{"formula": "YLuO3", "sg": "P3m1, trigonal", "xc": "PET-OMat-S (machine-learned potential)", "atomic volume [Å³ per atom]": 13.2}
{"formula": "WMoSe4", "sg": "P21/m", "case": "-2.4% uniaxial strain along [100]", "xc": "SevenNet-l3i5+D3(BJ) (machine-learned potential)", "E(ε) − E(0) [meV atom⁻¹]": 2.941, "applied uniaxial stress (σ > 0 for tension) [GPa]": -1.837}
{"formula": "fluorite zirconia", "xc": "LDA", "reciprocal of the direction-averaged inverse hole effective mass [m₀]": 0.705}
{"formula": "MoNbN", "sg": "P3m1, trigonal", "xc": "r2SCAN", "density of electronic states g(E) within roughly 0.2 eV on either side of the Fermi level [states/eV per atom]": 0.593, "average Fermi velocity [10⁵ m/s]": 5.709}